Computed values

When a substitutional boron impurity at the zirconium site (B_Zr) in m-zirconium oxide (orientationally averaged, -1 charge state, B displaced on relaxation into an interstitial–vacancy-like pair, without phonon–carrier scattering) is calculated with HSE06 (partly with r²SCAN force constants) + T-matrix and Boltzmann transport (remark: the same calculation in r2SCAN missed its lab check on dopants that give free carriers; the defect's scattering is probably a little low; the host's anharmonic force constants fit less well than usual), the kL (300 K, defect conc. 1e17 cm⁻³) is 11.1 W/(m·K), the lattice thermal conductivity (LTC) with 1 × 10^18 defects/cm^3 at room temperature is 11.1 W/(m·K), the phonon contribution to the thermal conductivity at room temperature with 1 × 10¹⁹ defects per cm³ is 10.8 W/(m·K), the lattice thermal conductivity (LTC) with 1 × 10^20 defects/cm^3 at room temperature is 8.81 W/(m·K) and the 300 K lattice thermal conductivity at a defect density of 1E21 cm-3 is 4.55 W/(m·K). When the reaction SiH* → H* + Si* on Si-terminated C49-TiSi2(021) (axes a < c < b) is calculated with rev-vdW-DF2 (remark: this method missed its lab check), the energy barrier for the surface reaction from the adsorbed initial state is 0.42 eV. When ruthenium metal [#194] is calculated with PBEsol on rescaled r²SCAN geometries (remark: not checked against measurements), the ballistic conductance per cross-sectional area of the bulk crystal for [10-10] transport at room temperature is 1.42 ×10¹⁵ S/m². We ran rev-vdW-DF2 on Ta(CH3)2Cl adspecies on the Al termination of Al3Ta(110) (remark: this method missed its lab check) and found that its formation energy w.r.t. Ta(s) + CH4(g) + HCl(g) + H2(g) is -0.02 eV. When the reactant complex of the gas-phase protolysis MoH2Cp2 + HCl → MoHCp2Cl + H2 (multiplicity: singlet) is calculated with PBE0-D3(BJ)//ωB97X-D3(BJ) (remark: not checked against measurements), the H − H(separated reactants) at 298 K is -38.1 kJ/mol. We ran r²SCAN on amorphous gallium zinc oxide (Ga:Zn = 1:2 in atomic ratio) with interstitial oxygen (site relaxing to a peroxide at q = 0, d(O–Ga) = 1.89 Å and d(O–Zn) = 2.03 Å on the first O, d(O–Zn) = 2.05, 2.23, 2.24 Å on the second) (remark: a learned potential made the glass; not checked against measurements, and a related check on crystals missed; one site in one model) and found that its ε(2-/0) − Ev is 0.41 eV. We ran harmonic transition-state theory on r²SCAN+rVV10//rev-vdW-DF2 on the elementary step SiH2CH3* → CH3* + SiH2* on Si-terminated RhSi(011) in the MnP structure (b < a < c setting) (remark: the same calculation in rev-vdW-DF2 missed its lab check on barriers) and found that its decadic logarithm of the forward rate coefficient in s⁻¹ at 200 °C is 4.5, its decadic logarithm of the forward rate coefficient in s⁻¹ at 300 °C is 6.0, its decadic logarithm of the forward rate coefficient in s⁻¹ at 400 °C is 7.0 and its log10 of the reverse rate coefficient in s⁻¹ per surface site at 300 °C, for unit coverages of the reacting species is 4.4. We ran r²SCAN on an O atom (bonded to 1 In and 3 Zn; 3.38 Å from the defect) at an O vacancy (charge +2; the missing O was bonded to 1 In, 1 Ga and 2 Zn; nearest metals In at 2.2 Å, Zn at 2.6 Å, Zn at 2.8 Å, Ga at 2.9 Å and Zn at 3.0 Å) in amorphous mixed oxide of indium, gallium and zinc in the atomic proportions 5:1:6 (remark: not checked against measurements; a learned potential made the glass; the structure isn't a minimum in HSE06; without the cell's charged background, about 0.2 eV higher per unit of positive charge; with the core hole its sign may differ) and found that its initial-state O 1s core-level binding energy shift relative to the O average in the defect-free film is 0.17 eV and its initial-state O 1s core-level binding energy shift relative to the same atom in the defect-free structure is 0.19 eV. We ran GGA-PBEsol on polar orthorhombic HfO2 (space group 29) with cation-site Y at 6.25% and compensating O vacancies on 1.56% of the O sublattice (Hf30Y2O63 SQS (one configuration), (001) film, in-plane strain 0% biaxial, single domain, long axis labelled 1, polarization axis labelled 3 with its sense taken from the fluorite parent) (remark: not checked against measurements) and found that its stiffness matrix element C11 is 371 GPa, its stiffness matrix element C22 is 381 GPa, its stiffness matrix element C33 is 377 GPa, its stiffness matrix element C23 is 128 GPa, its stiffness matrix element C13 is 117 GPa and its stiffness matrix element C12 is 148 GPa. When dissociative ionization of gas-phase SnClI2 by electron impact to give SnClI⁺ + I + 2e⁻ is calculated with r²SCAN-D4//ωB97X-D3(BJ) (remark: not checked against measurements), the thermochemical onset at 0 K is 10.20 eV. When an acetylacetonate (acac) adlayer on Cu(111) (0.9 nm² cell, acac: acetylacetonate) is calculated with r²SCAN+rVV10//rev-vdW-DF2 (remark: not checked against measurements), the ΔEf per adsorbate at θ = 1.1 nm⁻² (ref. CH4(g), H2O(g), H2(g)) is 5.29 eV, the ΔEf per adsorbate at θ = 2.2 nm⁻² (ref. CH4(g), H2O(g), H2(g)) is 5.20 eV, the ΔEf per adsorbate at θ = 3.3 nm⁻² (ref. CH4(g), H2O(g), H2(g)) is 5.33 eV, the ΔEf per adsorbate at θ = 4.4 nm⁻² (ref. CH4(g), H2O(g), H2(g)) is 5.60 eV and the ΔEf per adsorbate at θ = 5.5 nm⁻² (ref. CH4(g), H2O(g), H2(g)) is 6.19 eV. We ran r²SCAN on HSE06 geometries on a substitutional iron impurity at the titanium site (Fe_Ti) in rutile (titania) (charge +2, spin 2, about Cs symmetry, nucleus: Fe with 6 O at 1.76 to 1.91 Å, part of the defect and with the most spin) and found that its net unpaired spin inside the atomic Voronoi polyhedron is 2.332 electrons. We ran r²SCAN on a free-standing [100] nanowire (d = 0.86 nm) of nickel disilicide [#225] (24-atom Ni8Si16 repeat unit, axial transport at 300 K, atomic-sphere projection) (remark: magnetic here, unlike the bulk, perhaps spuriously; another spin state competes) and found that its fraction of the ballistic conductance carried by undercoordinated atoms is 86.0 %. We ran ωB97M-V//ωB97X-D3(BJ) on the gas-phase dissociative electron attachment e⁻ + ZnMeBr → ZnBr + CH3⁻ (remark: not checked against measurements) and found that its thermochemical onset at 0 K is 3.11 eV. We ran r²SCAN + Boltzmann transport with a constant mean free path on ZrNiAl-type ScRuSi (r²SCAN geometry) (remark: this method missed its lab check; the mean Hall coefficient's sign depends on the scattering that is assumed; so anisotropic that a polycrystal's value can lie far from the mean) and found that its initial slope dρ_H/dB of the ordinary Hall resistivity for B ∥ a at 295 K (negative if electron-like) is -1.76 ×10⁻¹⁰ m³/C, its 295 K low-field ordinary Hall coefficient (B along c, electrons negative, holes positive) is -21.0 ×10⁻¹⁰ m³/C and its orientationally averaged weak-field ordinary Hall coefficient at 295 K is -8.17 ×10⁻¹⁰ m³/C. We ran scalar-relativistic r²SCAN on an isolated pair of neutral Nb and Au atoms (lowest electronic state found, classical scattering by the repulsive part of the potential, by centre-of-mass energy) (remark: not checked against measurements) and found that its diffusion cross section at 100 eV is 5.15 Å², its diffusion cross section at 300 eV is 3.41 Å², its diffusion cross section at 1000 eV is 2.01 Å² and its diffusion cross section at 3000 eV is 1.12 Å².